When Tl_In (site 1 of 2) in Ti2In5 in No. 127 (1 in 20) is calculated with HSE06, the N(E) within ~0.4 eV of EF is 0.493 states/eV per atom.

We ran LDA on an ultrathin sheet of AuGaBrI3 in No. 1 (2 layers) (remark: doubtful) and found that its VBM depth below vacuum is 6.6 eV.

We ran r2SCAN+SOC on neutral Va_W (site 3 of 6) in ZrTaW14 in No. 65 (32-atom cell) and found that its N(E) within ~0.4 eV of EF is 0.465 states/eV per atom.

When Sn3SbBi3 in No. 2 is calculated with HSE06, the N(E) within ~0.4 eV of EF is 0.468 states/eV per atom.

We ran r2SCAN on neutral Va_N (site 5 of 8) in Y4Sc3InN8 in No. 160 (48-atom cell) and found that its mean radial shift ⟨Δr⟩ of the defect's first neighbours (negative if inward) is 0.110 Å and its maximum displacement of a host atom from its unrelaxed position is 0.141 Å.

We ran r2SCAN on the (010) surface plane of Hg2ZnS3 in No. 36 (7.0 Å film) and found that its EA is 4.5 eV.

When SrCo2Ga2 in No. 129 is calculated with MACE-MPA-0 (machine-learned potential), the compression modulus is 69 GPa.

When K2AsOF5 in No. 107 is calculated with r2SCAN, the mean atomic volume is 15 Å³/atom.